Se2Te4Zr3 [No. 164] was studied in r2SCAN+D3(BJ), where its cell length a equals 3.906 Å and its unit-cell edge length c equals 19.73 Å. A Mo dopant on an Al site (next to 8 Al and 3 Mn) in gamma2-Al8Mn5 [No. 160] (1 out of 16) was studied in r²SCAN, where its cell length a equals 12.73 Å, its unit-cell edge length c equals 8.026 Å, its average distance from the dopant site to its 11 nearest neighbors equals 2.752 Å and its ΔV_atom/V_atom equals 1.396 %. IrNiCuAl3 [P4mm] was studied in r²SCAN, where its cell length a equals 2.948 Å, its unit-cell edge length c equals 8.756 Å, its density ρ equals 8.626 g/cc, its ⟨dNN⟩ equals 2.528 Å and its mean Al–neighbor distance (8 nearest neighbors) equals 2.545 Å. Within r²SCAN, Ga substituting for Cd (site 1 of 3) in MgCd2Se3 [C2/m] (1 in 12) is found to have a cell length a of 13.17 Å, a lattice parameter b of 3.967 Å, a unit-cell edge length c of 11.21 Å, an average distance from the dopant site to its 6 nearest neighbors of 2.725 Å and a ΔV_atom/V_atom of -0.636 %.